Within r²SCAN with semicore states, an O atom (bonded to 1 Ga and 2 Zn at 1.79 to 1.97 Å) in InGaZnO4 (amorphous, quench rate = 3 K/ps) (pristine, quenched model 8) (remark: such values missed their lab check; a learned potential made the glass) is found to have a C_Q (e²qQ/h) of ¹⁷O of 4.89 MHz.